Calculated properties

Nb4N3 (space group I4/mmm), dissolved Cu, rich limits set by the pure elements or spontaneous vacancies, ignoring other compounds
functional: RPBE on r2SCAN geometries
remark: the same calculation in r2SCAN missed its lab check
equilibrium activation energy for diffusion by the Nb vacancy mechanism, relative to its most stable site (Nb-rich limit): 4.45 eV
equilibrium E_a for Nb-vacancy-assisted diffusion from the ground-state site, N-rich: 3.07 eV

Nb2N (space group P-31m, no. 162), Ru dissolved, rich conditions defined by equilibrium with the elemental solids or by vacancy formation energies falling to zero, other intermetallic or compound phases disregarded
functional: PBEsol on r2SCAN geometries
remark: the same calculation in r2SCAN missed its lab check; this route is in doubt
equilibrium activation energy for diffusion by the Nb vacancy mechanism, relative to its most stable site (Nb-rich limit): 5.85 eV
equilibrium E_a for Nb-vacancy-assisted diffusion from the ground-state site, N-rich: 4.25 eV

NbC (space group Fm-3m, no. 225), W dissolved, rich conditions defined by equilibrium with the elemental solids or by vacancy formation energies falling to zero, other intermetallic or compound phases disregarded
functional: r2SCAN
remark: this method missed its lab check; this route is in doubt
equilibrium activation energy for diffusion by the Nb vacancy mechanism, relative to its most stable site (Nb-rich limit): 7.51 eV
equilibrium E_a for Nb-vacancy-assisted diffusion from the ground-state site, C-rich: 7.45 eV